NbVMn in Imma by r2SCAN => mean V spin magnetic moment including the spin polarization it induces 0.61 μB, mean Mn spin magnetic moment including the spin polarization it induces 1.15 μB
tetragonal Ti2NiGa in P4/mmm by r2SCAN => mean Ni spin magnetic moment including the spin polarization it induces 0.23 μB
La3ScIn2 in Cmmm by r2SCAN => mean Sc spin magnetic moment including the spin polarization it induces 0.84 μB
tetragonal CeCo4B4 in P42/nmc by r2SCAN => mean Co spin magnetic moment including the spin polarization it induces 0.74 μB